First-principles data

crystal, case, functional, remark, result
bare Ru(0001) slab, "surface Ru atom (bonded to 9 Ru, and to W of the adsorbate; level with the adsorbate-free surface's top heavy atom) beside the adsorbed product of the step W(CO)6 → W(CO)5* + CO*, coverage 0.99 × 10¹⁴ cm⁻²", r²SCAN on r²SCAN+rVV10 geometries, the product may have lower forms, "net Bader charge of the ruthenium atom in the ground state -0.01 e; final-state partial charge on Ru from Bader analysis, including the charge of the core hole -0.28 e"
amorphous Ga-Zn-O with Ga:Zn = 1:5, "O atom (neighbours Zn at 1.93 Å (which has 3 O), Zn at 1.97 Å (4 O), Zn at 2.01 Å (4 O), Zn at 2.02 Å (4 O); 2.79 Å from the defect) at an O vacancy (charge 0; the missing O was bonded to 5 Zn; nearest metals Zn at 1.9 Å, Zn at 2.0 Å, Zn at 2.1 Å, Zn at 2.4 Å and Zn at 2.6 Å)", LAK ΔSCF on r²SCAN geometries, not checked against measurements; a learned potential made the glass, O 1s XPS binding energy shift vs. the mean over O atoms in the defect-free film -0.03 eV
a single Cr adatom at an A step (with a square microfacet) of Pd(111), -, transition-state theory on r²SCAN+rVV10 with PBEsol's prefactor, "this method missed its lab check on barriers; the slab's magnetism may be an artefact; the prefactor is assumed, and may be tenfold off", rate constant k(25 °C) per path for descent of the step by the exchange mechanism 2.3e+07 s⁻¹; rate constant k(100 °C) per path for descent of the step by the exchange mechanism 2.3e+08 s⁻¹; rate constant k(250 °C) per path for descent of the step by the exchange mechanism 3.2e+09 s⁻¹; rate constant k(400 °C) per path for descent of the step by the exchange mechanism 1.4e+10 s⁻¹
"In-Ga-Zn oxide (amorphous, 1:4:1 metal atomic ratio)", "O atom (bonded to 3 Ga; 3.06 Å from the defect) at an O vacancy (charge 0; the missing O was bonded to 3 In and 1 Ga; nearest metals Ga at 1.6 Å, In at 1.8 Å, In at 2.6 Å, In at 2.7 Å and Ga at 3.2 Å)", LAK on r²SCAN geometries, such values missed their lab check; a learned potential made the glass, ¹⁷O quadrupolar coupling constant C_Q 4.64 MHz